Computed values

Crystal	Symmetry	Method	Remark	Bulk modulus [GPa]
CsRbCd2Sb2	P4mm	DFT-PBEsol	-	20
La₄RuIrAg₂	Pm	DFT-PBEsol	-	57
SiSbSe₃	R3̄	MACE-MPA-0+D3(BJ) (machine-learned potential)	-	22
AuNiSb₂	P3̄m1	DFT-PBEsol	-	110
Cu₂Ga₂Al	P3̄m1	PET-OMat-S (machine-learned potential)	-	81
Rb₂YSbTe₄	P2/m	PET-OMat-S (machine-learned potential)	-	25
Ga₅N₂P₂Sb	R3m	PET-OMat-S (machine-learned potential)	-	75
Y₃PSe₂	P3̄m1	DFT-PBEsol	-	87
CdAlF₆	R3̄	PET-MAD-S 1.6 (machine-learned potential)	-	22
half-Heusler yttrium platinum antimonide	-	DFT-r2SCAN	-	108
zinc silicon nitride	R3̄m	PET-OMat-S+D3(BJ) (machine-learned potential)	-	258
LiRuO₃	P2₁/m	DFT-PBEsol	-	62
BeHgZnTe₃	Imm2	MACE-MPA-0 (machine-learned potential)	-	48
HfTi₃Sn₈	P422	DFT-PBEsol	-	66
CaPtP	P6₃/mmc	PET-OMAD-S (machine-learned potential)	-	95
ZrTiN₂	P6̄m2	PET-OMAD-S (machine-learned potential)	-	233
Y₄AlGaSi₄	C2/m	PET-OMAD-S (machine-learned potential)	-	84
Ti₂Ir₃Al	P4/mmm	DFT-r2SCAN	-	247
K₃AuO₂	Ibam	DFT (LDA)	doubtful: the cell is unstable against strain in DFT	46
Ge₃Si₂C	I4̄m2	BEEF-vdW	-	86
SrZn₂P₂	I4/mmm	PET-OMat-S (machine-learned potential)	-	55
NbZrMo₄	F4̄3m	DFT-PBEsol	-	220
Ra2ZrSnO6	Fm-3m	DFT-PBEsol	-	155
Ca3HfZr2Bi6	C2/m	PET-OMAD-S (machine-learned potential)	-	54
Bi₂SnSe₅	P1	rVV10	-	17
MgCd₃Pd₆Si₂	R3m	DFT-PBEsol	-	145
Be₂SnSiAs₄	I4̄	DFT-PBEsol	-	74
Ag₂TlGaSSe₃	P1	PET-OMAD-S (machine-learned potential)	-	53
Lu₂Cl₃I₃	P6̄	PET-MAD-S 1.6 (machine-learned potential)	-	14
SrCd2PbTeSe3	Pm	DFT-PBEsol	-	40
Ti2AgAl8	P4/mmm	DFT-PBEsol	-	101
Sc4GeSe2O	P2/m	DFT-PBEsol	-	98